Simulation summary

Formula  Symmetry  System  Theory  Remark  Result
TaNb10  C2/m  (001) surface, 14.1 Å film  GGA-PBEsol  -  work function 3.74 eV
LaZrN2  R-3m, no. 166  Mo substituting for Zr, sublattice concentration 1/7  r²SCAN+SOC  -  substitution energy 3.71 eV
Ag2Cu3Al8  Cmmm, no. 65  -  r²SCAN+SOC  -  volume 16.1 Å³ per atom
SrPd4Si4  -  (100) film, ~8 Å thick, indexed on the ordered crystal's axes, outermost Pd replaced by Ni  HSE  -  density of states within about 0.2 eV of the Fermi level 0.171 states/eV per atom
CdZnS2  Pna21  (100) surface, 10.2 Å film  Stillinger-Weber (force field)  -  surface energy 0.90 J/m²
CuC3NH4I  P-1, no. 2  sheet, 1-layer  rVV10  -  formation energy -0.16 eV per atom
TiNi4  I4/m, no. 87  -  r²SCAN+rVV10  -  volume 11.2 Å³ per atom
Cu3Sn  P6_3/mmc, no. 194  W substituting for Sn, x_W = 25%  GGA-PBEsol  -  density of states within about 0.4 eV of the Fermi level 0.446 states/eV per atom
RuIr  P-3m1  -  WC  doubtful: it includes the strain energy of another functional's geometry  formation energy -0.02 eV per atom
cubic pyrochlore Ca2Nb2O7  -  K substituting for Nb, sublattice concentration 1/8  r²SCAN+D3(BJ)  -  net spin moment of the cell 4 μB; largest spin moment on one atom 0.549 μB
GaAl5PAs5  R3, no. 146  neutral vacant As site (site 3 of 3), calculated in a cell of 24 atoms  r²SCAN  -  net spin moment of the cell 1.001 μB; largest spin moment on one atom 0.150 μB
(11-20) CaPdCuZn surface  R3m, no. 160  t_film = 6.4 Å  HSE  -  work function 3.84 eV
LaYAgCu  F-43m, no. 216  Ca substituting for Y, sublattice concentration 1/8  DFT-LDA  -  density of states within about 0.4 eV of the Fermi level 0.916 states/eV per atom
D022 VAl3  -  Si substituting for vanadium, sublattice concentration 1/9  HSE  -  substitution energy 4.16 eV
(010) Ta2NbAsP2 surface  Amm2, no. 38  t_film = 5.0 Å  HSE  -  theoretical band gap 0.00 eV
ZrCoSi  P4/nmm, no. 129  -  GGA-PBEsol  -  volume 14.6 Å³ per atom
Ag2Cu2TiS4  I-42m  -  r²SCANh  -  theoretical widest gap near the Fermi level 2.360 eV; theoretical gap between filled and empty levels 2.360 eV
CuCl4  C2/m  -  r²SCAN+D3(BJ)  -  volume 25.7 Å³ per atom
(110) NbRu3Ge2 surface  P4/mmm, no. 123  t_film = 6.3 Å  r²SCAN+D3(BJ)+SOC  -  work function 4.54 eV
(11-20) V2CGe MAX phase surface  -  t_film = 5.9 Å  r²SCAN  -  surface energy 2.53 J/m²
LaRu2SiAs  I4mm, no. 107  neutral vacant As site, calculated in a cell of 25 atoms  r²SCAN  -  density of states within about 0.4 eV of the Fermi level 0.561 states/eV per atom
(100) CrIr2Rh surface  I4/mmm, no. 139  t_film = 5.7 Å  DFT-LDA  -  work function 5.00 eV
SrTl2O2  R-3m, no. 166  Hg substituting for Tl, sublattice concentration 1/14  SCAN0  doubtful  theoretical widest gap near the Fermi level 1.866 eV
TaW2Mo5  I4/mmm, no. 139  -  r²SCAN+SOC  -  density of states within about 0.4 eV of the Fermi level 0.450 states/eV per atom
Na2Sb2SeS3  Pm  -  PET-OMat-S (machine-learned potential)  -  formation energy -0.64 eV per atom
MgYbGa4  P-6m2  (11-20) surface, 6.5 Å film  HSE12s  -  density of states within about 0.2 eV of the Fermi level 0.296 states/eV per atom
Sb2AsS2  C2/m, no. 12  Pt substituting for As, sublattice concentration 1/6  HSE06+D3(BJ)  -  theoretical gap between filled and empty levels 0.000 eV
Hf5Co2Sb  Fmmm  Sc substituting for Hf (3-fold site), 1 in 20  HSE12s  -  density of states within about 0.4 eV of the Fermi level 0.732 states/eV per atom
Ag8Cu  P-1, no. 2  -  r²SCAN  -  lattice constant a 4.965 Å; lattice constant b 4.981 Å; lattice constant c 6.380 Å; density 10.25 g/cm³; mean distance to the nearest neighbour 2.811 Å; shortest distance between two atoms 2.791 Å
PdTl2Cl6  Fm-3m, no. 225  -  r²SCAN  -  theoretical smallest direct gap 1.226 eV
Ta8VMo3  I4mm, no. 107  -  GGA-PBEsol  -  longitudinal speed of sound in a polycrystal 4.590 km/s; transverse speed of sound in a polycrystal 2.134 km/s; elastic Debye temperature 280.3 K
Be2Cu4SnGeS8  C2, no. 5  -  PET-MAD-S 1.6 (machine-learned potential)  -  volume 17.8 Å³ per atom